First-principles data

compound; symmetry; system; method; remark; result; measured
Ni₂HfSi₂; #139; tungsten at the hafnium position, 1/9 substitution; PBEsol; -; density of states within about 0.4 eV of the Fermi level 0.533 states/eV per atom; -
Rh₃V₂(001); #71; 13.7-Å-thick slab; HSE06; doubtful: it includes the strain energy of another functional's geometry; surface energy 2.21 J/m2; -
Hf4CN3; P4/mmm; (110) surface, 4.5 Å film; PBEsol; doubtful; density of states within about 0.2 eV of the Fermi level 0.488 states/eV per atom; -
SnCa₂O₄(100); #55; 5.7-Å-thick slab; HSE12s; doubtful: it includes the strain energy of another functional's geometry; surface energy 1.74 J/m2; -
ZnAu₂MgBa; -; film with its surfaces parallel to the (100) planes, ≈9-Å-thick layer; r2SCAN; -; work function 3.32 eV; -
Li₄TeO₅; #2; fluorine at the oxygen position (site 5 of 5), 1/20 substitution; PBEsol; -; "net spin moment of the cell 1 μB; largest spin moment on one atom 0.189 μB"; -
NiCoRu₂Sr₄Si₄; #121; -; PBEsol; -; "longitudinal speed of sound in a polycrystal 4.032 km/s; transverse speed of sound in a polycrystal 2.526 km/s; elastic Debye temperature 291.9 K"; -
LaNaC₂O₆; #26; boron at the carbon position (site 1 of 2), 1/8 substitution; LAK; -; largest spin moment on one atom 0.091 μB; -
Nb₄HfN₅(100); #87; 3.5-Å-thick slab; HSE06; doubtful: it includes the strain energy of another functional's geometry; surface energy 1.68 J/m2; -
Sn₄VSe₁₀; #12; -; r2SCAN+D3(BJ); -; volume 25.3 Å³/atom; -
normal spinel Al₂MgO₄; -; titanium at the magnesium position, 1/8 substitution; GW (G0W0 from r2SCAN); -; "calculated widest gap near the Fermi level 5.300 eV; calculated gap between filled and empty levels 2.676 eV"; -
Al₃Cr; #194; -; PBEsol; -; volume 14.4 Å³/atom; -
antifluorite Mg₂C; -; lead at the magnesium position, 1/32 substitution; LDA; -; largest spin moment on one atom 0.000 μB; -
CuRu₄Zr₅; #123; -; MACE-MPA-0 (machine-learned potential); -; lowest optical phonon at the zone centre (negative if imaginary) 42.49 cm⁻¹; -
B20 NiSi; -; rhodium at the nickel position, 1/16 substitution; LDA; -; density of states within about 0.4 eV of the Fermi level 0.349 states/eV per atom; -
In₃AlGa₁₂Sr₂Ba₂; #107; -; r2SCAN; -; "density 5.884 g/cm³; mean distance to the nearest neighbour 2.822 Å; lattice constant a 6.507 Å; lattice constant c 22.11 Å; mean distance from Al to its 5 nearest neighbours 2.620 Å; mean distance from In to its 5 nearest neighbours 2.775 Å"; -
Fe; R-3m; (0001) surface, 3.9 Å film; SevenNet-0 (machine-learned potential); -; surface energy 1.34 J/m2; Fe (Im-3m): mean surface energy 2.1 J/m² (generally measured just below the melting point)
ordered Mg₀.₇₅Cd₀.₂₅Se; #215; neutral cadmium vacancy, 32-site supercell, all Δμ = 0 relative to the elemental phases; AM05; doubtful: it includes the strain energy of another functional's geometry; formation energy 3.96 eV; -
FrAg3S2; P-3m1; Se substituting for S, 1 in 12; r2SCAN; -; "lattice constant a 5.939 Å; lattice constant c 6.413 Å; mean distance from the doped site to its 3 nearest neighbours 2.494 Å; change in volume per atom 0.783 %"; -
InPt₂Y; -; film with its surfaces parallel to the (010) planes, around 9 Å in thickness, indices relative to the ordered structure's axes, outermost In exchanged for Ga; r2SCAN; -; calculated band gap 0.00 eV; -
SnAl₂ZnO₆; #146; neutral antisite zinc on the aluminum sublattice (site 2 of 2), periodic cell with 40 atoms; mBEEF; -; "net spin moment of the cell 1 μB; largest spin moment on one atom 0.101 μB"; -
Tl2HgSiSe4; I-42m; -; r2SCAN; -; formation energy -0.48 eV/atom; -
BaCoSO; P21/m; As substituting for S, 1 in 8; r2SCAN+rVV10; -; "net spin moment of the cell 1 μB; largest spin moment on one atom 2.366 μB"; -
Mg3Cd5Se8; Pm; -; r2SCAN; -; "lattice constant a 6.986 Å; lattice constant b 8.592 Å; lattice constant c 7.427 Å"; -
Zn₂CdMg₃S₆; #8; neutral magnesium vacancy (site 2 of 3), periodic cell with 36 atoms; PBEsol; doubtful: the moment doesn't fit the electron count, so bands are partly filled on this k-mesh; "net spin moment of the cell 1.872 μB; largest spin moment on one atom 0.235 μB"; -
PtSc₃C; #74; neutral scandium vacancy (13-fold site), 30-site supercell, all Δμ = 0 relative to the elemental phases; BEEF-vdW; doubtful: it includes the strain energy of another functional's geometry; formation energy 3.05 eV; -
RhIn₃Na₄Se₈; #166; -; HSE06; -; volume 23.2 Å³/atom; -
Ti₂CoGe₂(100); #127; 6.1-Å-thick slab; LDA; -; work function 4.06 eV; -
Rh₂₅Zr₂; #139; middle dopant pair; HISS; doubtful: it includes the strain energy of another functional's geometry; interaction energy of the pair (negative for attraction) -0.272 eV; -
Pt₅CrP; #123; neutral chromium vacancy, 28-site supercell, all Δμ = 0 relative to the elemental phases; PBEsol; -; formation energy 1.40 eV; -
SnNiTiS₃; #11; -; r2SCAN+rVV10; -; volume 18.5 Å³/atom; -
Ni₃MgF₈; #166; -; r2SCAN+rVV10; -; formation energy -2.59 eV/atom; -